First-principles data

Calculations on CoSi2(111) with an Si-Co-Si surface trilayer, originally bare, with an adsorbed O density of 12.8 atoms nm⁻² (1.10 nm² cell) with r2SCAN+rVV10 (remark: a rebuilt layer, which a real surface needn't reach; from a provisional projection) yield a mean ICOHP of the intact back bonds to Co before the modification (surface Si bonded to 2 O of the added atoms) of -2.43 eV and a mean ICOHP of the intact back bonds to Co after the modification (surface Si bonded to 2 O of the added atoms) of -3.16 eV.